Crystal & Symmetry & Theory & Remark & Result \\
\hline
B1 LaS & - & r2SCAN+SOC & - & density of states within about 0.4 eV of the Fermi energy 0.527 states/eV per atom \\
WCu$_4$ & C2/m, monoclinic & DFT-HSE06 & - & density of states within about 0.4 eV of the Fermi energy 0.354 states/eV per atom \\
La$_2$IrAg & P2$_1$/m, monoclinic & AM05 & - & density of states within about 0.4 eV of the Fermi energy 0.727 states/eV per atom \\
LaAuZn$_2$Ge & Fmm2, orthorhombic & AM05 & - & density of states within about 0.4 eV of the Fermi energy 0.387 states/eV per atom \\
Au4In3GaO8 & P-3m1 & DFT-PBEsol & - & density of states within about 0.4 eV of the Fermi energy 0.178 states/eV per atom; G$_{VRH}$ 36.52 GPa; E$_{VRH}$ 100.9 GPa; elastic tensor component C$_{11}$ 174.8 GPa; elastic tensor component C$_{12}$ 89.13 GPa; elastic tensor component C$_{13}$ 116.5 GPa \\
Ti3VNiZn & Imm2 & HSEsol & doubtful: it relaxed to a cell whose proportions differ from the given one's by over 8% & density of states within about 0.4 eV of the Fermi energy 0.584 states/eV per atom; alloy formation enthalpy from the P4/mmm parent compounds Ti$_4$NiZn and V$_4$NiZn 63.04 meV per atom \\
FeSnSi & I4/mmm & AM05 & - & density of states within about 0.4 eV of the Fermi energy 0.630 states/eV per atom; spin polarisation in the vicinity of the Fermi level 17.82 %; max. atomic spin moment m$_s$ 0.342 μB \\
MnZn2CoSe4 & P-42m & revTPSS & - & density of states within about 0.4 eV of the Fermi energy 0.370 states/eV per atom; spin polarisation in the vicinity of the Fermi level -24.42 %; max. atomic spin moment m$_s$ 4.149 μB \\